With ωB97X-D3(BJ), we obtain for gaseous Al(acac)3 (name: tris(acetylacetonato)aluminium) an aluminum–oxygen distance (centre to ligand) of 1.886 Å, a narrowest O–Al–O angle of 89 ° and a maximum O-Al-O angle of 180 °.
With B2GP-PLYP-D3(BJ)//ωB97X-D3(BJ), we obtain for the gas-phase dissociative ionization e⁻ + MoOS → MoS + O⁺ + 2 e⁻ (remark: not checked against measurements) a 0 K thermochemical limit for the reaction of 20.34 eV.
Calculations on an interstitial O$_{2}$ molecule in a-InGaZnO of composition In:Ga:Zn = 1:4:1 (at a site beside a void where it rests at charge 0 as a triplet O2 molecule, with O bonded to no metal, and O bonded to no metal) with DD-PBE0 (remark: a learned potential made the glass; not checked against measurements, and a related check on crystals missed; one site in one model) yield a charge-state transition level (0/2-) under the CBM of 1.20 eV, a charge-state transition level (0/1-) under the CBM of 1.18 eV and a charge-state transition level (1-/2-) under the CBM of 1.21 eV.
Calculations on the reaction SiCl2N(C(CH3)(NCH3))(CH3)* → SiClN(C(CH3)(NCH3))(CH3)* + Cl* on Sc/Si-terminated ScSi(010) (axes c < a < b) with rev-vdW-DF2 yield a breaking Si-Cl bond distance at the TS of 2.70 Å, a magnitude of the imaginary frequency at the transition state in the rigid-slab approximation of 89 1/cm, a net Bader charge of the adsorbate at the transition state of -1.29 e and a ZPE correction to the forward barrier of -0.01 eV.
With r2SCAN+rVV10, we obtain for benzoic acid adsorbed on methylated amorphous SiO$_{2}$ with 2.8 Si-CH$_{3}$/nm² and 1.4 OH/nm² (model of SiOCH) (1.45 nm² cell) (remark: one patch of a glass that a learned potential made; the slab may have a lower form) a shortest oxygen–hydrogen distance, from the molecule to the surface of 1.73 Å, a shortest hydrogen–oxygen distance, from the molecule to the surface of 1.95 Å and a sum of the Bader net atomic charges over the adsorbed molecule of 0.02 e.
With harmonic transition-state theory on RPBE//rev-vdW-DF2, we obtain for the surface reaction CH$_{2}$CH(ads) + O(ads) → C$_{2}$H$_{2}$(ads) + OH(ads) on Pt(111) a log10 of the forward reaction rate per site in s⁻¹ at unit coverages and 200 °C of 1.5, a log10 of the forward reaction rate per site in s⁻¹ at unit coverages and 300 °C of 3.6, a log10 of the forward reaction rate per site in s⁻¹ at unit coverages and 400 °C of 5.0 and a log10 of the reverse rate coefficient in s⁻¹ per surface site at 300 °C, for unit coverages of the reacting species of 3.2.
With optB88-vdW//rev-vdW-DF2, we obtain for HCOO adsorbed on Rh(111) precovered with 9.9 CO per nm² (1.01 nm² cell) (remark: the same calculation in rev-vdW-DF2 missed its lab check on clean surfaces) a formation energy w.r.t. H$_{2}$O(g) + CH$_{4}$(g) + H$_{2}$(g) of 1.51 eV and a shift in adsorption energy vs. the clean surface (positive if weaker) of 0.53 eV.
With B2GP-PLYP-D3(BJ)//ωB97X-D3(BJ), we obtain for electron-impact cracking of SiCl(NH$_{2}$)$_{2}$ gas to SiCl(NH$_{2}$)⁺ + NH$_{2}$ + 2e⁻ (remark: not checked against measurements) a 0 K thermochemical limit for the reaction of 11.39 eV.
Calculations on the gas-phase reaction HfCp2Cl2 + SiH3NHSiH3 → Hf(N(SiH3)2)CpCl2 + CpH (second reactant: a molecular model of an imide bridge; surface modeled: silicon nitride) with ωB97X-D3(BJ) yield an entropy of activation at 298 K with respect to the free reactants (singlet channel, 1 bar standard state) of -211.1 J/(mol K) and a ZPE(TS) − ΣZPE(isolated reactants) for the singlet path of -7.1 kJ/mol.
With DFT-HSE06, we obtain for the point defect F$_{\mathrm{i}}$ in ordered GeSe$_{0.75}$S$_{0.25}$ (P$\bar{1}$) (an ordered alloy, with the pure elements as reservoirs) (remark: a lower state may be missing; not checked against measurements) a formation energy with the Fermi level at midgap of -2.26 eV, a q minimizing the formation energy E$_{f}$(q) at E$_{F}$ = E$_{g}$/2 above the VBM of 1 e, an E$_{form}$ at the VBM (q = +1) of -3.00 eV and an E$_{form}$ at the VBM (q = -1) of -1.13 eV.
With LDA on r2SCAN+rVV10 geometries, we obtain for a substrate-free ZrO$_{2}$ film with a thickness of 8 cation layers, cut parallel to the (011) plane of the polar Pca21 crystal (polar axis c, with 3 × (O replaced by NH) on each face per 38 Å² cell) (remark: not checked against measurements; it may have no barrier to the lower form; sensitive to the arrangement of H; only metastable) a vacuum level step across the film (positive-polarization side minus negative-polarization side) of -0.94 eV.
Calculations on a v$_{\mathrm{Si}}$-F$_{\mathrm{i}}$ pair in diamond cubic Si (Fd$\bar{3}$m) (charge -1, Cs symmetry) with HSE06 at r2SCAN's lattice (remark: the ground state's spin is unsure) yield a bond length r(F–Si) at the defect centre (64-site cell, one-point Brillouin-zone sampling) of 1.621 Å.
Calculations on a C atom (bonded to 3 C and Sc; one of 3 alike) of gaseous tris(methylcyclopentadienyl)scandium (Sc(MeCp)3) (isolated molecule) with RPBE ΔSCF on r2SCAN+rVV10 geometries (remark: its lab check passed, but lacked some of these elements) yield a C 1s binding energy (referenced to the vacuum level, calibrated to one measured line) of 289.58 eV and a ΔE$_{B}$(C 1s) relative to C bound to 4 H in CH$_{4}$(g) of -1.26 eV.
Calculations on the reaction Rh(CH3C(O)CHC(CH2)O)(CO)2* → Rh(CO)2* + CH3C(O)CHC(CH2)O* on Si-terminated MnP-type RhSi(011) (axes b < a < c) with harmonic transition-state theory on rev-vdW-DF2 (remark: this method missed its lab check on barriers; only an estimate, as no saddle converged) yield a base-10 logarithm of the forward reaction rate constant in s⁻¹ at 200 °C of 12.1, a base-10 logarithm of the forward reaction rate constant in s⁻¹ at 300 °C of 12.2, a base-10 logarithm of the forward reaction rate constant in s⁻¹ at 400 °C of 12.3 and a log10 of the reverse rate coefficient in s⁻¹ per surface site at 300 °C, for unit coverages of the reacting species of 2.9.
With HSE06-D3//r2SCAN+rVV10, we obtain for SiH$_{2}$/a-Al$_{2}$O$_{3}$ with 7.2 surface OH groups per nm² (coverage 0.90 per nm², intact) (remark: not checked against measurements; one small patch, and a learned potential made the glass; the surface is metastable, as it has a lower form; at best metastable, as a reacted form is lower in r2SCAN+rVV10; a bond of the surface opens) an adsorption energy (negative if bound) of -2.22 eV.
With DFT-r2SCAN, we obtain for a free-standing [111] NW (diameter 0.78 nm) of ScAl$_{3}$ (Pm$\bar{3}$m) (20 atoms per repeat, as Al15Sc5) (remark: magnetic here, unlike the bulk, perhaps spuriously) an average bond length change upon relaxation from the ideal cut of -1.4 % and a maximum internuclear distance across the wire of 7.1 Å.